DFT results

With DFT (PBEsol), we obtain for Pt₃Mg₅ [Cmmm, #65] a formation energy of -0.65 eV/atom.
Calculations on gamma-MgH₂ [Pbcn, #60] with DFT (r2SCAN) yield a θD from elastic constants of 767.6 K.
With DFT (PBEsol), we obtain for FeNi5As [P4/mmm] (at 2.5 GPa) a relative volume change of -1.243 %.
Calculations on Ti₄PbZnN₂ [P6̄m2, #187] (+1.6% biaxial strain in the (0001) plane, other dimensions held) with hybrid DFT (HSE06) yield an average DOS within approximately ±0.2 eV of the Fermi level of 0.470 states/eV per atom, an E_strain of 7.059 meV/atom and an average in-plane stress (tensile positive) of 4.840 GPa.
Calculations on VFe2Pt2 [C2/m] (+2% uniaxial strain along [010], other dimensions held) with DFT (PBEsol) (remark: doubtful) yield a mean NN distance of 2.623 Å, a shortest center-to-vertex distance in the Fe coordination polyhedron of 2.623 Å and a distance from iron to the furthest atom in its first coordination sphere of 2.721 Å.
Calculations on AuNaCaGeS₄ [C2, #5] with mBEEF (remark: doubtful) yield an electron effective mass m* of 0.69 m_e.
Calculations on Hf2VS6 [R-3] with DFT-LDA yield a total magnetic moment per atom of 0.11 μB per atom.
Calculations on Ba2PbO2S2 [P21/m] (on the lattice of Ba2GeO2S2) with GW (G0W0@r2SCAN) yield a computed energy gap of 2.16 eV.
With DFT (PBEsol), we obtain for InZnCo₂Ir₂Hf₂ [P4̄m2, #115] a total magnetic moment per atom of 0.13 μB per atom.
Calculations on MoPd8 [I4/mmm] (+1.5% biaxial strain in the (001) plane) with r2SCAN+SOC (remark: doubtful: the average over energy may be far from the value at the Fermi level itself, and can even change the other way) yield an average DOS within approximately ±0.2 eV of the Fermi level of 0.799 states/eV per atom.
Calculations on ordered Zr₀.₇₅Ti₀.₂₅O₂ [P4̄3m, #215] (at 7.5 GPa) with evGW@r2SCAN yield a computed energy gap of 6.26 eV.
Calculations on Sb₄As₂TeS₃ [Cm, #8] (+1.6% uniaxial strain along [010], other dimensions held) with rev-vdW-DF2 yield an E_strain of 1.599 meV/atom and a stress along the uniaxial loading direction (positive for tension) of 1.270 GPa.